Computed values

HSE03 predicts that SnGeTe2 (space group Cm) has a theoretical smallest direct gap of 0.394 eV. PBEsol gives the ordered WGe0.5Si1.5(010) surface (space group Amm2, no. 38) (6.9 Å film) (remark: doubtful: it includes the strain energy of another functional's geometry) a surface energy of 2.36 J/m2. rev-vdW-DF2 predicts that a 2D slab of WSeTe (space group P63mc, no. 186) (2 layers) has a hole mass (harmonic mean over directions) of 0.581 m_e. Experiment gives MoSi2 (I4/mmm) a work function of 4.5 eV. PBEsol gives the beta-MoSi2(0001) surface (6.6 Å film) a work function of 4.28 eV. HSE03 predicts that the wurtzite BeSe(11-20) surface (7.3 Å film) has an electron affinity of 2.77 eV. LDA predicts that a Ge substitutional on Mn in MnPS3 (space group C2/m, no. 12) (1 in 6) has a net spin moment of the cell of 5 μB and a largest spin moment on one atom of 4.014 μB. PBEsol gives the CrTi2N3(010) surface (space group Immm, no. 71) (8.4 Å film) (remark: doubtful: it includes the strain energy of another functional's geometry) a surface energy of 1.38 J/m2. HSE06 gives a 2D slab of ordered InSe0.5S0.5 (space group P3m1, no. 156) (4 layers) a theoretical band gap of 1.58 eV. r2SCAN predicts that the Mo3Ta3N4(110) surface (space group P4mm, no. 99) (4.3 Å film) has a density of states within about 0.2 eV of the Fermi level of 0.867 states/eV per atom. r2SCAN predicts that BeGeAsP (space group Pm, no. 6) has a density of states within about 0.4 eV of the Fermi level of 0.042 states/eV per atom. LDA predicts that a Si substitutional on Al (5-fold site) in Al4Ba (space group I4/mmm, no. 139) (under +1.5% of biaxial strain in the (001) plane, 1 in 20) has a density of states within about 0.4 eV of the Fermi level of 0.316 states/eV per atom. LDA gives the Al2Ni2CoTi(010) surface (space group Amm2, no. 38) (4.1 Å film) a work function of 4.57 eV.